Simulation summary

crystal, case, method, remark, result
gaseous Me-amd, "name: the neutral radical of the N,N'-dimethylacetamidinato ligand", ωB97M-V without VV10//ωB97X-D3(BJ), -, magnitude of the dipole moment 1.63 D
gaseous PEt, -, PBE0-D3(BJ), -, "magnitude of the dipole moment 1.56 D; highest occupied molecular orbital (HOMO) energy -6.52 eV; calculated HOMO/LUMO gap, ΔEH-L 4.19 eV; ZPE correction to the electronic energy 170.6 kJ/mol; S° at T = 298 K 287 J/(mol K); ω of the strongest IR band (harmonic) 3047 cm-1"
gaseous Ge(NMe2)3(OH), -, PBE0-D3(BJ), -, "magnitude of the dipole moment 1.24 D; highest occupied molecular orbital (HOMO) energy -5.87 eV; calculated HOMO/LUMO gap, ΔEH-L 5.57 eV; ZPE correction to the electronic energy 685.1 kJ/mol; S° at T = 298 K 540 J/(mol K); ω of the strongest IR band (harmonic) 2967 cm-1"
gaseous Ti(CH3N(CH3)NH)F3, -, ωB97X-D3(BJ), -, permanent electric dipole moment (μ) 5.63 D
gaseous Ti(OSi(NH2)3)(N(CH3)2)3, -, ωB97X-D3(BJ), -, permanent electric dipole moment (μ) 1.20 D
gaseous CFCl2Br, name: bromodichlorofluoromethane, ωB97M-V without VV10//ωB97X-D3(BJ), -, magnitude of the dipole moment 0.51 D; mean static electronic polarisability 9.60 Å^3
gaseous Zn(C2H5)(hfac), hfac: hexafluoroacetylacetonate, PBE0-D3(BJ), -, μD 0.50 D; highest occupied molecular orbital energy -7.63 eV; calculated energy gap between the HOMO and LUMO 4.70 eV; zero-point correction 346.5 kJ/mol; standard-state entropy at 298 K 561 J/(mol K)
gaseous Ca(acnac)2, acnac: 4-methylamino-3-penten-2-onato, PBE0-D3(BJ), -, "magnitude of the dipole moment 2.31 D; highest occupied molecular orbital (HOMO) energy -5.66 eV; calculated HOMO/LUMO gap, ΔEH-L 4.86 eV; ZPE correction to the electronic energy 800.4 kJ/mol; S° at T = 298 K 633 J/(mol K); ω of the strongest IR band (harmonic) 1567 cm-1"
isolated neutral Sc–Tl diatomic system, "lowest state found, a positive value means Tl is the positive end of the dipole", scalar-relativistic r²SCAN, -, dipole moment μ at an interatomic distance of 2.2 Å -0.62 D; dipole moment μ at an interatomic distance of 2.4 Å -0.72 D; dipole moment μ at an interatomic distance of 2.6 Å -0.69 D
gaseous SiCl(NH2)3, name: triaminochlorosilane, ωB97M-V without VV10//ωB97X-D3(BJ), -, magnitude of the dipole moment 2.39 D
gaseous Cu(MeCp), -, PBE0-D3(BJ), -, "magnitude of the dipole moment 2.22 D; highest occupied molecular orbital (HOMO) energy -5.44 eV; calculated HOMO/LUMO gap, ΔEH-L 3.32 eV; ZPE correction to the electronic energy 288.9 kJ/mol; S° at T = 298 K 350 J/(mol K); ω of the strongest IR band (harmonic) 768 cm-1"
gaseous MoOF3, -, PBE0-D3(BJ), -, "magnitude of the dipole moment 1.33 D; highest occupied molecular orbital (HOMO) energy -7.37 eV; calculated HOMO/LUMO gap, ΔEH-L 3.67 eV; ZPE correction to the electronic energy 23.8 kJ/mol; S° at T = 298 K 349 J/(mol K); ω of the strongest IR band (harmonic) 688 cm-1"
gaseous [Be(OMe)2]2, -, PBE0-D3(BJ), -, "magnitude of the dipole moment 0.01 D; highest occupied molecular orbital (HOMO) energy -7.30 eV; calculated HOMO/LUMO gap, ΔEH-L 6.99 eV; ZPE correction to the electronic energy 461.5 kJ/mol; S° at T = 298 K 502 J/(mol K); ω of the strongest IR band (harmonic) 1319 cm-1"
gaseous CH3C(CH3)O, -, PBE0-D3(BJ), -, μD 3.07 D; highest occupied molecular orbital energy -7.24 eV; calculated energy gap between the HOMO and LUMO 6.80 eV; zero-point correction 219.5 kJ/mol; standard-state entropy at 298 K 295 J/(mol K)
an isolated pair of neutral Si and Cd atoms, "lowest electronic state found, positive if the Cd end is positive", scalar-relativistic r²SCAN, -, dipole moment μ at an interatomic distance of 0.5 Å 0.47 D; dipole moment μ at an interatomic distance of 0.6 Å 1.57 D; dipole moment μ at an interatomic distance of 0.7 Å 2.21 D; dipole moment μ at an interatomic distance of 0.8 Å 1.69 D; dipole moment μ at an interatomic distance of 0.9 Å 0.86 D; dipole moment μ at an interatomic distance of 1 Å -0.82 D
gaseous Y(EtCp)2, name: bis(ethylcyclopentadienyl)yttrium, ωB97M-V without VV10//ωB97X-D3(BJ), -, magnitude of the dipole moment 0.51 D
gaseous BCl(NMe2), name: chloro(dimethylamido)boron, ωB97M-V without VV10//ωB97X-D3(BJ), -, magnitude of the dipole moment 2.90 D
gaseous Mo(C4H6), name: (butadiene)molybdenum, ωB97M-V without VV10//ωB97X-D3(BJ), a ground state's spin is unsure, magnitude of the dipole moment 3.46 D
gaseous [Ge(NEtMe)2]2, -, PBE0-D3(BJ), -, "magnitude of the dipole moment 0.75 D; highest occupied molecular orbital (HOMO) energy -5.49 eV; calculated HOMO/LUMO gap, ΔEH-L 5.22 eV; ZPE correction to the electronic energy 1167.8 kJ/mol; S° at T = 298 K 714 J/(mol K); ω of the strongest IR band (harmonic) 2968 cm-1"
isolated neutral Zr–Xe diatomic system, "lowest state found, a positive value means Xe is the positive end of the dipole", scalar-relativistic r²SCAN, -, dipole moment μ at an interatomic distance of 1.4 Å 0.14 D; dipole moment μ at an interatomic distance of 1.5 Å -0.47 D; dipole moment μ at an interatomic distance of 1.6 Å -0.43 D; dipole moment μ at an interatomic distance of 1.8 Å 0.19 D; dipole moment μ at an interatomic distance of 2 Å 0.76 D; dipole moment μ at an interatomic distance of 2.2 Å 0.99 D
gaseous PH2(NMe2), -, PBE0-D3(BJ), -, "magnitude of the dipole moment 1.39 D; highest occupied molecular orbital (HOMO) energy -6.60 eV; calculated HOMO/LUMO gap, ΔEH-L 6.32 eV; ZPE correction to the electronic energy 263.2 kJ/mol; S° at T = 298 K 321 J/(mol K); ω of the strongest IR band (harmonic) 2973 cm-1"
gaseous TeEt2, -, PBE0-D3(BJ), -, "magnitude of the dipole moment 1.59 D; highest occupied molecular orbital (HOMO) energy -5.64 eV; calculated HOMO/LUMO gap, ΔEH-L 5.20 eV; ZPE correction to the electronic energy 343.7 kJ/mol; S° at T = 298 K 370 J/(mol K); ω of the strongest IR band (harmonic) 3038 cm-1"
gaseous Co(CO)2(NO)(NCMe), NCMe: acetonitrile, PBE0-D3(BJ), -, "magnitude of the dipole moment 7.27 D; highest occupied molecular orbital (HOMO) energy -5.78 eV; calculated HOMO/LUMO gap, ΔEH-L 4.69 eV; ZPE correction to the electronic energy 185.8 kJ/mol; S° at T = 298 K 466 J/(mol K); ω of the strongest IR band (harmonic) 2097 cm-1"
gaseous SiBrCl3, -, PBE0-D3(BJ), -, μD 0.18 D; highest occupied molecular orbital energy -9.05 eV; calculated energy gap between the HOMO and LUMO 7.91 eV; zero-point correction 17.9 kJ/mol; standard-state entropy at 298 K 355 J/(mol K)
gaseous Mo(O)HBr2, -, PBE0-D3(BJ), -, "magnitude of the dipole moment 0.61 D; highest occupied molecular orbital (HOMO) energy -7.30 eV; calculated HOMO/LUMO gap, ΔEH-L 3.73 eV; ZPE correction to the electronic energy 31.0 kJ/mol; S° at T = 298 K 363 J/(mol K); ω of the strongest IR band (harmonic) 1084 cm-1"
isolated neutral Y–Nb diatomic system, "lowest state found, a positive value means Nb is the positive end of the dipole", scalar-relativistic r²SCAN, the basis may hold a barely bound electron too tightly, dipole moment μ at an interatomic distance of 0.35 Å -1.09 D
gaseous GaMe2Br, name: bromodimethylgallium, ωB97M-V without VV10//ωB97X-D3(BJ), -, magnitude of the dipole moment 2.90 D
gaseous Ti(C14H18)(Me)2 (C14H18 has SMILES CC1=C(C)C2=C(C)C(C)=C(C)C2=C1C), "from the crystal with space group P21/c, 4 formula units per primitive cell", rev-vdW-DF2, -, net dipole moment 1.23 D; average Ti-C bond distance 2.287 Å
gaseous Rh(CH2CHCH2)(SiH3)2(CO)2, -, ωB97X-D3(BJ), -, permanent electric dipole moment (μ) 3.28 D
gaseous PtO(CH3)2, -, ωB97X-D3(BJ), -, permanent electric dipole moment (μ) 4.01 D
gaseous WF5(OMe), -, PBE0-D3(BJ), -, "magnitude of the dipole moment 4.63 D; highest occupied molecular orbital (HOMO) energy -10.38 eV; calculated HOMO/LUMO gap, ΔEH-L 6.75 eV; ZPE correction to the electronic energy 142.5 kJ/mol; S° at T = 298 K 423 J/(mol K); ω of the strongest IR band (harmonic) 689 cm-1"
gaseous FeBr2, -, PBE0-D3(BJ), -, "magnitude of the dipole moment 0.00 D; highest occupied molecular orbital (HOMO) energy -8.31 eV; calculated HOMO/LUMO gap, ΔEH-L 4.66 eV; ZPE correction to the electronic energy 4.5 kJ/mol; S° at T = 298 K 311 J/(mol K); ω of the strongest IR band (harmonic) 404 cm-1"